Formula, Case, Theory, Remark, "Classical electron-capture energy barrier from the crossing of the configuration-coordinate curves, initial charge 0 [eV]", Marcus barrier for electron capture in charge state 0 [eV]
baddeleyite-type HfO2, "tellurium atom occupying an oxygen lattice site, 3-fold Hf-coordinated O site, mean distance 2.08 Å, total magnetic moment 0 μB for q = 0 and 1 μB for q = -1", HISS, "from an extrapolated curve; such barriers missed their lab check, and real ones can be far lower", 0.05, 0.06